{"formula": "methylated a-SiO2 slab modeling SiOCH, bearing 2.8 Si-CH3 groups and 1.4 OH groups per nm²", "case": "reaction [C4H9O3P]H* + RuCp2 → [C4H9O3P]Ru(C5H5)* + CpH (RuCp2 = bis(cyclopentadienyl)ruthenium) at a full inhibitor layer of butylphosphonic acid (bound by BuPO3H2 + OH* → PC4H10O3* + H2O; 0.7 per nm²), cell footprint 1.45 nm², gas pressure set to 10 Pa", "xc": "transition-state theory on optB88-vdW//r2SCAN+rVV10", "remark": "not checked against measurements; one patch of a glass that a learned potential made; the slab may have a lower form; with estimated vibrations", "log10 of the site-normalized net reaction rate in s⁻¹ at 150 °C, with competing channels neglected": -13.5, "log10 of the site-normalized net reaction rate in s⁻¹ at 250 °C, with competing channels neglected": -11.0, "log10 of the site-normalized net reaction rate in s⁻¹ at 350 °C, with competing channels neglected": -9.2}
{"formula": "a-Si3N4 with 4.3 NH2/nm² and 4.3 NH/nm²", "case": "reaction N-H* + Ru(acac)3 → N-Ru(acac)2* + Hacac (Ru(acac)3 = tris(acetylacetonato)ruthenium) at a full inhibitor layer of acetic acid (bound by AcOH + NH2* → C2H3O2* + NH3; 4.3 per nm²), cell footprint 1.16 nm², gas pressure set to 10 Pa", "xc": "transition-state theory on optB88-vdW//r2SCAN+rVV10", "remark": "not checked against measurements; crowded by its periodic images; from a constrained structure, not a true saddle; its edge-sharing tetrahedra may be unusually reactive; one patch of a glass that a learned potential made; the final products' energy is unknown; the slab has a lower form; with estimated vibrations", "log10 of the site-normalized net reaction rate in s⁻¹ at 150 °C, with competing channels neglected": -35.2, "log10 of the site-normalized net reaction rate in s⁻¹ at 250 °C, with competing channels neglected": -29.2, "log10 of the site-normalized net reaction rate in s⁻¹ at 350 °C, with competing channels neglected": -25.1}